DFT results

Q: What does DFT (PBEsol) give for a sheet of TaMoSe4?
A: The valence band maximum below the vacuum level is 5.40 eV.

Task: estimate the r2SCAN meta-GGA result for Z-phase TaCrN(100) surface (4.5 Å film) (remark: doubtful).
Answer: magnetic moment 0.46 μB per atom

Task: estimate the optB88-vdW result for Sc₅PS₄(001) surface in No. 71 (9.1 Å film).
Answer: theoretical bandgap energy 0.00 eV

Task: estimate the TASK result for the neutral H interstitial in RbLiPdF₆ in No. 149 (27-atom cell).
Answer: net μ_spin per cell 1 Bohr magnetons and largest atomic spin magnetic moment 0.715 Bohr magnetons

Task: estimate the sX-LDA result for InGa₂AlO₆(010) surface in No. 15 (9.0 Å film).
Answer: theoretical lowest direct bandgap 2.635 eV

Task: estimate the DFT-LDA result for a Cl atom occupying an O lattice site in CsCoC₄O₄ in No. 82 (1 in 16).
Answer: net μ_spin per cell 1.001 Bohr magnetons and largest atomic spin magnetic moment 0.303 Bohr magnetons

Q: What does HSE06 hybrid DFT give for neutral antisite Zr on the Al sublattice in Zr₃Au₂Al in No. 141 (48-atom cell, from the pure elements) (remark: doubtful: it includes the strain energy of another functional's geometry)?
A: The defect formation energy is 1.68 eV.

Q: What does rSCAN give for a neutral La vacancy in CsLaCdTe3 in Cmcm (36-atom cell)?
A: The net μ_spin per cell is 1 Bohr magnetons and the largest atomic spin magnetic moment is 0.116 Bohr magnetons.

Q: What does PBEsol+DMFT give for a Bi atom occupying a Mn lattice site in quadruple perovskite CaCu₃Mn₄O₁₂ (1 in 8)?
A: The maximum dynamically screened moment of a d shell in the paramagnetic state is 3.082 Bohr magnetons and the maximum instantaneous local moment of a d shell is 3.275 Bohr magnetons.

Task: estimate the PBEsol+DMFT result for an I atom occupying a Te lattice site in VPt₂Se₄Te₂ in No. 12 (1 in 6).
Answer: maximum dynamically screened moment of a d shell in the paramagnetic state 2.310 Bohr magnetons and maximum instantaneous local moment of a d shell 2.652 Bohr magnetons

Task: estimate the DFT-LDA result for a neutral S-site vacancy (site 3 of 3) in HgZn₃S₃Te in No. 8 (32-atom cell, from the pure elements) (remark: doubtful: it includes the strain energy of another functional's geometry).
Answer: defect formation energy 3.69 eV

Q: What does HSE03 give for a Sb atom occupying a Sn lattice site in Ti₂Sn in No. 63 (1 in 12)?
A: The density of states within about 0.4 eV of the Fermi energy is 0.856 states/eV per atom.

Task: estimate the r2SCAN+D3(BJ)-ATM result for Rh₅Cu(010) surface in No. 12 (3.8 Å film).
Answer: density of states within about 0.2 eV of the Fermi energy 1.898 states/eV per atom

Task: estimate the SOGGA result for a neutral Ti-on-Nb antisite (next to 1 C and 5 N) in Ti3Nb2CN4 in I4mm (50-atom cell, from the pure elements) (remark: doubtful: it includes the strain energy of another functional's geometry).
Answer: defect formation energy -1.24 eV

Q: What does r2SCAN meta-GGA give for a Ni atom occupying a Fe lattice site (site 3 of 4) in Fe₄Co in No. 164 (12.5% Ni)?
A: The a-axis lattice constant is 2.510 Å, the lattice constant c is 21.43 Å and the volumetric strain based on volume per atom is 18.43 %.

Q: What does MACE-MPA-0 (machine-learned potential) give for K₄TlInCl₆ in No. 12?
A: The isotropic aggregate V_S is 1.722 km/s and the Debye characteristic temperature from elastic data is 176.9 K.

Q: What does DFT (PBEsol) give for the (110) surface of Ca3Mg4La in P4/mmm (13.8 Å film) (remark: doubtful)?
A: The density of states within about 0.2 eV of the Fermi energy is 1.111 states/eV per atom.

Task: estimate the DFT (PBEsol) result for ordered Tl₂S₀.₅Se₀.₅(010) surface in No. 12 (4.4 Å film).
Answer: valence band maximum below the vacuum level 4.38 eV

Q: What does r2SCAN meta-GGA give for C40 TiSi2 in P6222?
A: The density of states within about 0.4 eV of the Fermi energy is 0.393 states/eV per atom.

Task: estimate the HSE06 hybrid DFT result for LiNbO2 in P63/mmc.
Answer: theoretical width of the largest electronic gap close to E_F 2.408 eV and theoretical E_LUMO − E_HOMO 2.408 eV

Q: What does r2SCAN meta-GGA give for a Si atom occupying a P lattice site (site 2 of 4) in InGa₃P₃As in No. 8 (1 in 12)?
A: The a-axis lattice constant is 7.939 Å, the lattice constant b is 15.93 Å, the lattice constant c is 5.631 Å, the average bond length at the dopant site (4 nearest neighbors) is 2.422 Å and the volumetric strain based on volume per atom is 0.501 %.

Q: What does HISS give for a neutral Cl-site vacancy (site 1 of 2) in KNaSn₂Cl₆ in No. 146 (30-atom cell)?
A: The theoretical width of the largest electronic gap close to E_F is 2.091 eV, the theoretical E_LUMO − E_HOMO is 1.696 eV, the net μ_spin per cell is 1 Bohr magnetons and the largest atomic spin magnetic moment is 0.281 Bohr magnetons.

Q: What does HSE12s give for a (110) surface slab of TmTl (about 11 Å thick, with Hg for the outermost Tl) (remark: doubtful)?
A: The work function Φ is 3.56 eV.

Task: estimate the vdW-DF3-opt2 result for Hf substituting for Ti (3-fold site) in Ti3C2Si in P63/mmc (1 in 24).
Answer: density of states within about 0.4 eV of the Fermi energy 0.311 states/eV per atom